DFT results

Compound; System; Functional; Remark; Result
bare θ-TaN(0001), ending in Ta; "surface Ta atom (bonded to 3 N, and to Si and Cl of the adsorbate; level with the adsorbate-free surface's top heavy atom) beside reacted SiMe3Cl (split into C2H6Si (on Ta), CH3 (on Ta) and Cl (on Ta)), areal coverage of 1.12 per square nanometer"; PBEsol ΔSCF on r2SCAN+rVV10 geometries; "its lab check passed, but had no case like this; the surface is metastable, as it has a lower form; its calibration, in a metal, may not carry over; other products may be lower"; Ta 4f7/2 core-level binding energy (CLBE, Fermi-level reference, aligned to one measured peak) 22.64 eV
pristine Ta(110); "surface Ta atom (bonded to 10 Ta, and to 2 C and O of the adsorbate; level with the adsorbate-free surface's top heavy atom) beside the adsorbed product of the step Mo(CO)6 → Mo(CO)5* + CO*, areal coverage of 0.81 per square nanometer"; RPBE ΔSCF on r2SCAN+rVV10 geometries; "its lab check passed, but had no case like this; the product may have lower forms"; "Ta 4f7/2 core-level binding energy (CLBE, Fermi-level reference, aligned to one measured peak) 22.08 eV; Ta 4f7/2 BE shift from the substrate signal 0.52 eV"